DFT results

Compound; Space group; Case; Theory; Remark; Result
Al1 Co2 Ge2; P-3m1, no. 164; -; SevenNet-l3i5 (machine-learned potential); -; lowest optical phonon at the zone centre (negative if imaginary) 113.4 cm⁻¹
Hg4SSeTe2; P-42m; -; PET-MAD-S 1.6 (machine-learned potential); -; "elastic constant C44 18.22 GPa; Poisson's ratio (Hill average) 0.370; longitudinal speed of sound in a polycrystal 2.805 km/s; transverse speed of sound in a polycrystal 1.272 km/s; elastic Debye temperature 135.1 K"
PbGe; Pmm2; -; DFT (r2SCAN); -; density of states within about 0.2 eV of the Fermi level 0.155 states/eV per atom
Ge8 Pb1 Sn3; P3m1, no. 156; -2.25% biaxial strain in the (11-20) plane, other dimensions held; DFT (r2SCAN); -; lowest optical phonon at the zone centre (negative if imaginary) 24.43 cm⁻¹
Cu1 Hg1 Na1 Se4 Sn1; I-4, no. 82; -1.2% biaxial strain in the (110) plane; SevenNet-0 (machine-learned potential); -; lowest optical phonon at the zone centre (negative if imaginary) 26.08 cm⁻¹
trigonal Se; P3121; +1.5% biaxial strain in the (0001) plane; rev-vdW-DF2; -; "energy relative to the unstrained cell 0.786 meV/atom; mean in-plane stress, positive in tension 0.401 GPa"
Au2 Ca1 Mg2; I4/mmm, no. 139; -; MS0; -; volume 22.2 Å³/atom
fergusonite YNbO4; C2/c; -; PET-OMat-S (machine-learned potential); -; energy relative to the I41/a structure -2.39 meV/atom
Mo2 P3; P-6m2, no. 187; -; HSE12s; without LO-TO splitting; top optical phonon 596 cm-1
Hf1 N2 Sc3 Sn2; P3m1, no. 156; -; DFT (PBEsol); -; "elastic constant C33 239.0 GPa; elastic constant C44 81.84 GPa; Poisson's ratio (Hill average) 0.232; longitudinal speed of sound in a polycrystal 5.707 km/s; transverse speed of sound in a polycrystal 3.370 km/s; elastic Debye temperature 437.1 K"
CuMoO4-III; -; -4.5% biaxial strain in the (010) plane, other dimensions held; PET-OMat-S (machine-learned potential); not the ground state; lowest optical phonon at the zone centre (negative if imaginary) 102.0 cm⁻¹
F6 Sb1 Tl1; R-3, no. 148; -; TPSSh; doubtful: it relaxed to a cell whose proportions differ from the given one's by over 8%; volume 22.3 Å³/atom
Al3 Fe3 Pt2 Ru1 Ti3; Imm2, no. 44; -; DFT (r2SCAN); doubtful; net moment 0.07 μB/atom
Hg2 O1 S1; Cm, no. 8; on the lattice of Cd2OS; r²SCAN+D3(BJ)-ATM; -; density of states within about 0.2 eV of the Fermi level 0.042 states/eV per atom
Pb1 Se1 Te1 Zn1; Cc, no. 9; -; DFT-LDA; -; lowest optical phonon at the zone centre (negative if imaginary) 31.21 cm⁻¹
Ag2 Br6 Th1; P-31m, no. 162; -; rVV10; -; volume 30.8 Å³/atom